First-principles data

Q: What does DFT (PBEsol) give for a Ge_Si center in tetragonal Mg1 Ni1 Si1 (space group I4/mmm, #139) (1 in 10)?
A: The substitution energy is 0.16 eV.

Task: estimate the HSE06 hybrid DFT result for Mg substituting for Na in Na2SnF6 (space group P-31m) (1 in 6) (remark: doubtful: it includes the strain energy of another functional's geometry).
Answer: substitution energy 0.82 eV